Computed values

| formula | space group | system | functional | result |
|---|---|---|---|---|
| AuGaTa4 | I422, tetragonal | - | DFT-PBEsol | DOS within ~0.4 eV of E_F 0.637 states/eV per atom |
| CdPd3 | P63/mmc, hexagonal | - | DFT-PBEsol | DOS within ~0.4 eV of E_F 0.868 states/eV per atom |
| Co2Hf4NiPd | Pmm2, orthorhombic | (1+1) SL | OFR2 | DOS within ~0.4 eV of E_F 0.730 states/eV per atom |
| Mn4Al2InGa | P4/mmm | 2 + 2 superlattice | rVV10 | DOS within ~0.4 eV of E_F 0.593 states/eV per atom; electron spin polarization in an energy window around E_F -36.39 %; largest on-site spin moment 2.642 μB; magneto-crystalline anisotropy energy per atom (positive values indicate an easy axis) 0.197 meV/atom; MCA energy density (+ easy axis, − easy plane) 2.211 MJ/m³; atomic orbital magnetic moment (most magnetic element) 0.025 μB |
| HfNi2Si2 | I4/mmm, tetragonal | - | DFT-PBEsol | DOS within ~0.4 eV of E_F 0.549 states/eV per atom |
| MoW | P4/mmm, tetragonal | (3+3) SL | OFR2 | DOS within ~0.4 eV of E_F 0.564 states/eV per atom |
| AuCoCuSn | Pmmm, orthorhombic | - | DFT-PBEsol | DOS within ~0.4 eV of E_F 0.623 states/eV per atom; modulus of rigidity (Hill average) 51.02 GPa; Young's modulus E in the Hill approximation 138.6 GPa; maximum zone-centre vibrational frequency of the computational cell 213.9 cm-1; Poisson's ratio (Hill) 0.359; polycrystalline P-wave velocity 4.304 km/s |
| Al5Co6Ge | Cmmm, orthorhombic | - | v2-sregTM | DOS within ~0.4 eV of E_F 0.422 states/eV per atom; electron spin polarization in an energy window around E_F 52.65 %; largest on-site spin moment 0.418 μB |